Computed values

With r2SCAN+rVV10, we obtain for rutile TiO2 ((110) film strained 50% of the way to the lattice of MoO2, space group Imma) (remark: not checked against measurements) an average length of the bonds to titanium of 1.941 Å, a smallest nearest-neighbor distance around Ti of 1.856 Å, an effective coordination number (ECoN) of Ti of 5.7, a maximum titanium offset with respect to its site in the ideal structure of 0.14 Å and a maximum oxygen offset with respect to its site in the ideal structure of 0.01 Å.
With r2SCAN+rVV10, we obtain for Gd-substituted anatase TiO₂ with 2 Gd on the Ti sublattice and 1 vacancy on the O sublattice per 8 f.u. (stress-free P1 structure, lowest-energy arrangement identified) (remark: not checked against measurements; the anatase cell is probably only metastable; the anatase cell is partly reconstructed) an average length of the bonds to titanium of 1.889 Å, a smallest nearest-neighbor distance around Ti of 1.778 Å, an effective coordination number (ECoN) of Ti of 4.7, a maximum titanium offset with respect to its site in the ideal structure of 1.20 Å, an average length of the bonds to gadolinium of 2.356 Å and a smallest nearest-neighbor distance around Gd of 2.262 Å.
With r2SCAN+rVV10, we obtain for TiO₂ in the α-PbO₂ structure with 1 Ti replaced by Hf in a cell of 16 formula units (zero-stress equilibrium geometry, C2 symmetry) (remark: not checked against measurements; the α-PbO2-type cell's phonons weren't tested) an average length of the bonds to titanium of 1.942 Å, an effective coordination number (ECoN) of Ti of 5.5, an average length of the bonds to hafnium of 2.056 Å and an effective coordination number (ECoN) of Hf of 5.8.
With r2SCAN+rVV10, we obtain for TiO₂ (anatase, 16 f.u.) with Ti partially replaced by 2 Sc and 1 W (minimum-energy configuration among those examined, no residual stress, sp. gr. P-4m2) (remark: not checked against measurements; functionals give different space groups) an average length of the bonds to titanium of 1.947 Å, a smallest nearest-neighbor distance around Ti of 1.902 Å, an effective coordination number (ECoN) of Ti of 5.9, a maximum titanium offset with respect to its site in the ideal structure of 0.13 Å, an average length of the bonds to scandium of 2.056 Å and a smallest nearest-neighbor distance around Sc of 2.018 Å.
With r2SCAN+rVV10, we obtain for rutile TiO2 with 1 Mg for Ti and 2 Ta for Ti in 16 formula units (lowest arrangement found, stress-free, space group Cm) (remark: not checked against measurements; the rutile cell can't hold a distortion that may lower it) an average length of the bonds to titanium of 1.954 Å, a smallest nearest-neighbor distance around Ti of 1.829 Å, an effective coordination number (ECoN) of Ti of 5.9, a maximum titanium offset with respect to its site in the ideal structure of 0.12 Å, an average length of the bonds to tantalum of 1.976 Å and a smallest nearest-neighbor distance around Ta of 1.947 Å.
With r2SCAN+rVV10, we obtain for Ba/F co-substituted rutile TiO₂ (1 Ti-site Ba and 2 O-site F per 8 f.u.) (lowest-energy config. found, stress = 0, s.g. Imm2) (remark: not checked against measurements; the rutile cell is partly reconstructed) an average length of the bonds to titanium of 1.918 Å, a smallest nearest-neighbor distance around Ti of 1.811 Å, an effective coordination number (ECoN) of Ti of 5.2, a maximum titanium offset with respect to its site in the ideal structure of 0.68 Å, an average length of the bonds to barium of 2.552 Å and a smallest nearest-neighbor distance around Ba of 2.413 Å.
Calculations on the rutile phase of TiO₂ ((101) epilayer at 25% of the pseudomorphic strain on RuO₂, SG P21/c) with r2SCAN+rVV10 (remark: not checked against measurements) yield an average length of the bonds to titanium of 1.952 Å, a smallest nearest-neighbor distance around Ti of 1.944 Å, an effective coordination number (ECoN) of Ti of 6, a maximum titanium offset with respect to its site in the ideal structure of 0.00 Å and a maximum oxygen offset with respect to its site in the ideal structure of 0.01 Å.
With r2SCAN+rVV10, we obtain for anatase TiO₂ with 2 Ti replaced by Sn in a supercell of 8 formula units (one SQS realization, zero-stress geometry, s.g. C2/m) (remark: not checked against measurements) an average length of the bonds to titanium of 1.952 Å, an effective coordination number (ECoN) of Ti of 5.9, an average length of the bonds to tin of 2.039 Å and an effective coordination number (ECoN) of Sn of 6.
Calculations on rutile-phase TiO₂ containing 2 Nd in place of Ti and 1 vacant O site per 8 formula units (stress-free P1 structure, lowest-energy arrangement identified) with r2SCAN+rVV10 (remark: not checked against measurements; the rutile cell is partly reconstructed) yield an average length of the bonds to titanium of 1.895 Å, a smallest nearest-neighbor distance around Ti of 1.732 Å, an effective coordination number (ECoN) of Ti of 4.8, a maximum titanium offset with respect to its site in the ideal structure of 0.71 Å, an average length of the bonds to neodymium of 2.377 Å and a smallest nearest-neighbor distance around Nd of 2.275 Å.
Calculations on anatase TiO2 with 1 Ba for Ti and 2 interstitial H in 8 formula units (lowest arrangement found, stress-free, space group Cm) with r2SCAN+rVV10 (remark: not checked against measurements) yield an average length of the bonds to titanium of 1.934 Å, a smallest nearest-neighbor distance around Ti of 1.795 Å, an effective coordination number (ECoN) of Ti of 5.6, a maximum titanium offset with respect to its site in the ideal structure of 0.36 Å, an average length of the bonds to barium of 2.608 Å and a smallest nearest-neighbor distance around Ba of 2.561 Å.
With r2SCAN+rVV10, we obtain for (La, Al) co-substituted perovskite SrTiO₃ (6 La on Sr sites and 6 Al on Ti sites per 8 formula units) (one quasi-random cell, stress-free, space group Ama2) (remark: not checked against measurements) an average length of the bonds to titanium of 1.932 Å, a smallest nearest-neighbor distance around Ti of 1.908 Å, an effective coordination number (ECoN) of Ti of 6, a maximum titanium offset with respect to its site in the ideal structure of 0.04 Å and a maximum oxygen offset with respect to its site in the ideal structure of 0.31 Å.
Calculations on Al-substituted anatase TiO₂ with 2 Al on the Ti sublattice and 1 vacancy on the O sublattice per 8 f.u. (one SQS realization, zero-stress geometry, s.g. P-1) with r2SCAN+rVV10 (remark: not checked against measurements; the anatase cell is partly reconstructed) yield an average length of the bonds to titanium of 1.931 Å, an effective coordination number (ECoN) of Ti of 5.4, an average length of the bonds to aluminum of 1.819 Å and an effective coordination number (ECoN) of Al of 4.8.